Computed values

monoclinic vanadium molybdenum telluride V₂MoTe₆ (#12); r²SCAN+rVV10; lattice constant a 17.27 Å; lattice constant b 3.558 Å; lattice constant c 8.027 Å; density 7.023 g/cm³; mean distance to the nearest neighbour 2.626 Å; β of the conventional cell 112.5 °
orthorhombic germanium disulphide (GeS₂) (#43); hybrid DFT (HSE06); calculated band gap 3.54 eV [experiment: GeS2 (phase not stated): band gap = 3.4 eV]
B11 AuTi (#129), +0.8% uniaxial strain parallel to [001]; DFT (r2SCAN) (remark: without LO-TO splitting); top optical phonon 286 cm⁻¹
MgTiZnGa (Pmmm); hybrid DFT (HSE06); volume 16.2 Å³ per atom
tetragonal cadmium beryllium zinc oxide CdBeZn₂O₄ (#121); DFT (PBEsol); elastic Debye temperature 429.1 K
rhombohedral palladium zirconium fluoride PdZrF₆ (#148); DFT (r2SCAN); volume 18.0 Å³ per atom
triclinic Br₅GaH₂ (#1); PET-OMat-S+D3(BJ) (machine-learned potential); volume 27.5 Å³ per atom
hexagonal ordered Na₀.₅Li₀.₅O (#187); TPSS; energy of formation -1.06 eV per atom
tetragonal magnesium copper zinc selenide MgCuZn₂Se₄ (#121); PET-OMAD-S (machine-learned potential); volume 22.6 Å³ per atom
Al2CS (P-4m2); DFT (r2SCAN); energy of formation -0.71 eV per atom
tetragonal ordered Ba₀.₈Sr₀.₂O (#87), applied [110]–[001] shear of +1.12%; rigid-ion Morse (force field); energy relative to the unstrained cell 0.148 meV/atom; shear stress 0.209 GPa
cubic palladium aluminum antimonide PdAlSb (#216); DFT (r2SCAN); density of states within about 0.2 eV of the Fermi level 0.255 states/eV per atom; mean Fermi velocity 8.744 10⁵ m/s
CdZnSn2O6 (R3), on the lattice of CoZnSn2O6; DFT (PBEsol) (remark: without LO-TO splitting); top optical phonon 662 cm⁻¹
Be2Zn2TeSe3 (Pm), -1% biaxial strain in the (100) plane; DFT (PBEsol) (remark: without LO-TO splitting); top optical phonon 511 cm⁻¹
monoclinic AsSbTe₃ (#8); HSE06+D3(BJ); calculated band gap 0.36 eV
Sn2Si5Ge (Pm); DFT (r2SCAN) (remark: doubtful: the gap is so narrow that the bands may be inverted); mean electron mass 0.35 electron masses
Cd6ZnS7 (R3m); DFT (PBEsol) (remark: without LO-TO splitting); top optical phonon 322 cm⁻¹
tetragonal FrI₂K₂ORb (#107); DFT (r2SCAN) (remark: doubtful: two programs disagree under PBEsol); mean distance from the Fr site to its first shell of neighbours 2.844 Å
tetragonal Ni-Cu-In compound Ni₂CuIn (#139); DFT (r2SCAN); density of states within about 0.2 eV of the Fermi level 0.351 states/eV per atom; mean Fermi velocity 6.828 10⁵ m/s; Drude plasma energy (mean over directions) 6.050 eV; Drude plasma energy (in the basal plane) 5.159 eV; Drude plasma energy (along c) 7.521 eV; resistivity times mean free path, ρλ (mean over directions) 10.08 10⁻¹⁶ Ω m²
rhombohedral As₃B₅PSb (#160); DFT (r2SCAN) (remark: without LO-TO splitting); top optical phonon 766 cm⁻¹
tetragonal Fe-Ru-Al compound Fe₂RuAl₃ (#123); SevenNet-l3i5 (machine-learned potential); bulk modulus 186 GPa
hexagonal lutetium gold germanide LuAuGe (#186); DFT (PBEsol); density of states within about 0.2 eV of the Fermi level 0.204 states/eV per atom; Drude plasma energy (mean over directions) 1.704 eV; Drude plasma energy (in the basal plane) 1.878 eV; Drude plasma energy (along c) 1.288 eV; resistivity times mean free path, ρλ (mean over directions) 78.76 10⁻¹⁶ Ω m²; resistivity times mean free path, ρλ (in the basal plane) 67.77 10⁻¹⁶ Ω m²
monoclinic MgPoTeZn (#9); DFT (r2SCAN); energy of formation -0.66 eV per atom
Rb2ZnO2 (Ibam); DD-RSH-CAM; calculated smallest direct gap 5.486 eV
tetragonal beryllium mercury selenide BeHg₄Se₅ (#82); MS1; volume 26.4 Å³ per atom
LiMgPtAs (F-43m); RPA@r²SCAN (remark: doubtful: it includes the strain energy of another functional's geometry); energy of formation -0.61 eV per atom
rhombohedral Y-Cu-Zn-Al compound YCuZnAl (#160); DFT (PBEsol) (remark: without LO-TO splitting); top optical phonon 328 cm⁻¹
hexagonal Ca-Sc compound CaSc₃ (#187); PET-OMAD-S (machine-learned potential); energy of formation 0.11 eV per atom
CdZrF6 (Fm-3m); DFT (PBEsol); static permittivity 6.2
tetragonal copper silver indium sulfide CuAgIn₂S₄ (#82); hybrid DFT (HSE06); calculated band gap 1.32 eV
tetragonal ordered In₀.₅Al₀.₂₅Ga₀.₂₅Te (#121); MACE-MPA-0 (machine-learned potential); bulk modulus 14 GPa
monoclinic Hg₄PbSe₂Te₃ (#12); PET-MAD-S 1.6 (machine-learned potential); shear modulus (Hill average) 14.61 GPa; Young's modulus (Hill average) 39.96 GPa; Poisson's ratio (Hill average) 0.368; longitudinal speed of sound in a polycrystal 2.744 km/s; transverse speed of sound in a polycrystal 1.255 km/s; elastic Debye temperature 139.1 K